| formula | system | method | remark | result |
|---|---|---|---|---|
| bare Mo(110) | tetrakis(dimethylamido)hafnium adsorbed on a full inhibitor layer of acetic acid (bound by AcOH → C2H3O* + O* + ½ H2; 3.9 per nm²), 1.54 nm² cell | r2SCAN+rVV10 | - | smallest separation between an H atom of the molecule and an O atom of an inhibitor 2.42 Å; elevation of the precursor's Hf above the highest non-hydrogen atom of the undisturbed layer 2.8 Å; q_Bader of the adsorbed molecule 0.03 e |
| a-WO3 surface (4.1 OH nm⁻²) representing the native oxide of tungsten | tricarbonyl(trimethylenemethane)ruthenium adsorbed on a full inhibitor layer of acetic acid (bound by AcOH + OH* → C2H3O2* + H2O; 3.4 per nm²), less one molecule per cell,, 1.46 nm² supercell | r2SCAN+rVV10 | one patch of a glass that a learned potential made | smallest separation between an H atom of the molecule and an O atom of an inhibitor 2.36 Å; elevation of the precursor's Ru above the highest non-hydrogen atom of the undisturbed layer 1.0 Å; q_Bader of the adsorbed molecule 0.02 e |
| a-SiO2 (4.1 OH/nm²) | tricarbonyl(trimethylenemethane)ruthenium adsorbed on a full inhibitor layer of butanoic acid (bound by nPrCOOH + OH* → C4H7O2* + H2O; 3.4 per nm²), 1.45 nm² supercell | r2SCAN+rVV10 | one patch of a glass that a learned potential made; the slab has a lower form | smallest separation between an H atom of the molecule and an O atom of an inhibitor 2.54 Å; elevation of the precursor's Ru above the highest non-hydrogen atom of the undisturbed layer -0.6 Å; q_Bader of the adsorbed molecule 0.00 e |
| a-Si3N4 slab terminated by NH2 (4.3 nm⁻²) and NH (4.3 nm⁻²) | bis(cyclopentadienyl)dihydridomolybdenum adsorbed on a full inhibitor layer of acetylacetone (enol) (bound by Hacac + NH2* → C5H7O2* + NH3; 3.4 per nm²), 1.16 nm² supercell | r2SCAN+rVV10 | one patch of a glass that a learned potential made; the slab has a lower form | smallest separation between an H atom of the molecule and an O atom of an inhibitor 2.38 Å; elevation of the precursor's Mo above the highest non-hydrogen atom of the undisturbed layer 2.5 Å; q_Bader of the adsorbed molecule 0.00 e |